Computed values

1. Sb4SeTe5 (space group C2/m), (010) surface, 4.2 Å film: HSE electron affinity 3.5 eV
2. β-Si3N4, (0001)-oriented surface, 5.9-Å-thick slab: PW91 electron affinity 4.0 eV [lab value: Si3N4 (amorphous): electron affinity = 2.1 eV]
3. InBP2 (space group R3m), (11-20) surface, 7.4 Å film: GGA-PBE electron affinity 4.4 eV
4. InGaAlN3 (space group Cm), (010)-oriented surface, 14.7-Å-thick slab: HSE06@PBE electron affinity 3.7 eV
5. Sb2Se3, Ge dopant on a Sb site (Ge_Sb) (6-fold site) in a sheet, 6.25% Ge doping: GGA-PBEsol electron affinity 5.1 eV
6. Hg2SSe (space group P3m1), (11-20) surface, 6.4 Å film: GGA-PBE electron affinity 4.3 eV
7. InGaSe2 (space group P3m1), two-dimensional structure, N = 3 layers: r2SCAN+D3(BJ) (remark: doubtful) electron affinity 4.8 eV
8. SrCaBr4 (space group R-3m), (11-20) surface, 10.4 Å film: GGA-PBE electron affinity 2.2 eV